Computed values

Within LDA+U, Cu2O (copper(I) oxide) (Pn-3m) (+2.25% [111] uniaxial strain, lateral dimensions fixed) is found to have an energy relative to the unstrained cell of 2.477 meV/atom and a uniaxial stress, positive in tension of 3.201 GPa.

Within HISS, ordered CdS0.25Te0.625Se0.125 (P1) is found to have a hole mass (harmonic mean over directions) of 0.356 m_e and an energy of mixing from Cd4SSe3 and Cd4STe3 in the Pmn21 structure of 3.559 meV/atom.

ZnO (zinc oxide) (F-43m) (under +1.12% shear between [001] and [110]) was studied in PBEsol+D3(BJ), where its energy relative to the unstrained cell equals 0.280 meV/atom and its shear stress equals 0.683 GPa.

HfVAl (P4/nmm) (on the lattice of HfVGa) was studied in GGA-PBEsol, where its density of states within about 0.2 eV of the Fermi level equals 0.892 states/eV per atom, its Drude plasma energy (mean over directions) equals 4.287 eV, its Drude plasma energy (in the basal plane) equals 4.637 eV, its Drude plasma energy (along c) equals 3.484 eV, its resistivity times mean free path, ρλ (mean over directions) equals 10.14 10⁻¹⁶ Ω m² and its resistivity times mean free path, ρλ (in the basal plane) equals 8.476 10⁻¹⁶ Ω m².